First-principles data

r2SCAN predicts that Rh (rhodium metal) (Fm3̄m, cubic) (under uniaxial compression along [111], all other stress components relaxed) (remark: run without spin, though a magnetic state lies lower at the highest stress; past the first instability in r2SCAN) has a lateral strain normal to both the load axis and [11̄0] at 17% axial compression of 9.7 % and a lateral strain normal to both the load axis and [11̄0] at 18% axial compression of 11.9 %.